A surface Ta atom (bonded to 10 Ta, and to 2 O of the adsorbate; 0.1 Å above the adsorbate-free surface's top heavy atom) beside reacted H2O2 (split into 2 × OH (on Ta)) on bare Ta(110) surface (adsorption density 0.81 nm⁻²) was studied in RPBE ΔSCF on r2SCAN+rVV10 geometries (remark: other products may be lower), where its core-level Ta 4f7/2 binding energy (from the Fermi level, calibrated to one measured line) equals 22.33 eV and its core-level Ta 4f7/2 binding-energy shift (relative to the substrate's own line) equals 0.76 eV.

Within r2SCAN ΔSCF on r2SCAN+rVV10 geometries, a surface Ta atom (bonded to 5 N, and to F of the adsorbate; 0.5 Å below the adsorbate-free surface's top heavy atom; one of 2 alike) beside reacted CF2 (split into C (on N and Ta) and 2 × F (on Ta)) on uncovered, distorted (100) face of TaN in its cubic phase (adsorption density 0.65 nm⁻²) (remark: its lab check passed, but had no case like this; the thin slab distorts; the surface is metastable, as it has a lower form; the slab is probably too thin, so it may be 0.4 eV off; its calibration, in a metal, may not carry over; other products may be lower) is found to have a core-level Ta 4f7/2 binding energy (from the Fermi level, calibrated to one measured line) of 24.35 eV.